| formula | case | functional | remark | result |
|---|---|---|---|---|
| fluorine-passivated Si(100)-2×1 surface with one fluorine atom on each dimer atom | etch step (*Si)2SiF2 + HCl(g) → (*Si)SiClF2 + *SiH (HCl breaking the Si-Si back bond; once the site has reacted with 1 F2), 1.18 nm² supercell | HSE06-D3(BJ)//r²SCAN+rVV10 with a ωB97M-V cluster correction | not checked against measurements | ΔE_ads prior to reaction (< 0 when bound) -0.19 eV; ΔE_rxn from isolated reactants to product -0.83 eV |
| amorphous SiO2 with 4.1 OH per nm² | reaction O-H* + GaMe3 → O-GaMe2* + CH4 (first ligand exchange), 1.45 nm² cell | rev-vdW-DF2//r²SCAN+rVV10 | not checked against measurements; one patch of a glass that a learned potential made | ΔE_ads of the pre-reaction complex (negative when bound) -0.65 eV; final-state energy with the by-product desorbed, referenced to the isolated reactants -1.62 eV; reaction energy from separated reactants to separated products at the most favorable site found -1.69 eV; energy of the adsorbed products relative to the separated reactants, prior to desorption -1.70 eV; desorption energy of the gas-phase product 0.07 eV |